Simulation summary

β-ZrF4(100), ligand transfer F* + GaCl3 → Cl* + GaFCl2, which hands Cl to a top Zr atom (originally bonded to 6 F), 1.54 nm² cell by r2SCAN+rVV10 (remark: not checked against measurements) -> adsorption energy before reaction (negative if bound) -1.31 eV, reaction energy (from the separated reactants to the separated products) 0.61 eV, reaction energy (from the separated reactants to the adsorbed products, before desorption) -0.95 eV, desorption energy of the gaseous product 1.55 eV
β-silicon nitride, point defect Nb_Si, charge -1, spin 1, about Cs symmetry, nucleus: N with 2 Si at 1.66 to 1.67 Å and 1 Nb at 2.02 Å, 2.02 Å from the atom with the most spin, mean of 2 alike by hybrid DFT (HSE06) -> principal ¹⁴N hyperfine value (smallest in size) 0.40 MHz, principal ¹⁴N hyperfine value (middle in size) -3.08 MHz, principal ¹⁴N hyperfine value (largest in size) -3.50 MHz, core-polarization part of the isotropic ¹⁴N hyperfine coupling -0.80 MHz
cleavage of the Co(CO)–SiCl3 bond in gas-phase Co(SiCl3)(CO) by CCSD(T)//ωB97X-D3(BJ) (remark: not checked against measurements) -> bond dissociation energy at 0 K 3.00 eV
p(2×2) asymmetric-dimer reconstruction of clean Ge(100), Co atom (bonded to 5 C and Co, and to Ge of the surface) of intact adsorbed dicobalt hexacarbonyl tert-butylacetylene, surface concentration Γ = 0.78 nm⁻² by HSE06 ΔSCF on r2SCAN+rVV10 geometries (remark: its lab check passed, but had no case like this; partly dissociated, with a bond stretched by over 18%; its calibration, in a metal, may not carry over; less sure for a transition metal in a compound) -> core-level Co 2p3/2 binding energy (from the vacuum level of the adsorbate-free surface, calibrated to one measured line) 784.97 eV
ligand-exchange pathway from NbI5 + Al(C2H5)3 to Nb(C2H5)I4 + Al(C2H5)2I in the gas phase by PW6B95-D3(BJ)//ωB97X-D3(BJ) (remark: not checked against measurements) -> reaction enthalpy at 298 K -49.4 kJ/mol
amorphous In-Zn oxide (In:Zn = 2:1), In atom (neighbours O at 2.11, 2.12, 2.21 and 2.22 Å; H at 1.79 Å; nearest metal In at 3.24 Å; 1.79 Å from the defect) at an O vacancy holding two H (charge +2; as one H on metal and a hydroxyl; the missing O was bonded to 4 In; nearest metals In at 1.9 Å, In at 2.4 Å, In at 2.5 Å, In at 2.9 Å and Zn at 3.5 Å) by LAK ΔSCF on r2SCAN geometries (remark: not checked against measurements; a learned potential made the glass; without the cell's charged background, about 0.2 eV higher per unit of positive charge) -> core-level In 3d binding-energy shift (relative to its element's mean in the defect-free film) 0.30 eV
Ru(0001) with one hcp-bound O atom per four top-layer Ru atoms (2×2 periodicity), surface O atom (bonded to Ru, and to Si of the adsorbate; 0.8 Å above the adsorbate-free surface's top heavy atom) beside reacted SiH3(NEt2) (split into C4H11NSi (on O and Ru) and 2 × H (on Ru)), surface concentration Γ = 0.99 nm⁻² by r2SCAN on r2SCAN+rVV10 geometries (remark: other products may be lower) -> Bader charge of O (ground state) -1.32 e, Bader charge of O (with the core hole, counting its charge) -0.85 e
cubic yttria [Ia-3, cubic], (Zr_Y + Zr_Y) complex, charge -1, spin 1/2, on the Y site with 6 O at a mean 2.28 Å and the Y site with 6 O at a mean 2.28 Å, about C1 symmetry, nucleus: Y with 6 O at 2.25 to 2.36 Å, 3.76 Å from the atom with the most spin by hybrid DFT (HSE06) -> net spin on the atom (in its Voronoi cell) 0.062 electrons, net s spin on the atom (in its PAW sphere) 0.001 electrons, net p spin on the atom (in its PAW sphere) 0.009 electrons, net d spin on the atom (in its PAW sphere) 0.030 electrons, net f spin on the atom (in its PAW sphere) 0.003 electrons
α-gallium(III) oxide [R-3c, rhombohedral], point defect C_O by DFT (r2SCAN) -> distance from the C atom to its nearest neighbour, O (charge +6) 1.29 Å, displacement of the C atom from the lattice site (charge +6) 1.34 Å
interstitial H near the interface of SiO2 on GaN(1-100), 1.3 Å into the GaN from interface 2, bonded to 1 N at charge +1, bonded to 3 Ga at charge -1 by hybrid DFT (HSE06) (remark: one site in one model; shallow levels aren't counted; its depth differs with its charge) -> stable charge with the Fermi level at the VBM of GaN 1 e, stable charge with the Fermi level at the CBM of GaN -1 e
N2H4 adsorbed on Mo(110) precovered with 2.3 (EtCp) per nm², 1.75 nm² cell by RPBE//rev-vdW-DF2 (remark: the same calculation in rev-vdW-DF2 missed its lab check on clean surfaces) -> adsorption energy (negative if bound) -0.02 eV
additional potassium atom in the amorphous Ru80P20 matrix, relaxed from the largest voids, site-averaged by PBEsol on r2SCAN geometries (remark: not checked against measurements; a learned potential made the glass) -> solution energy (against bulk K) 3.79 eV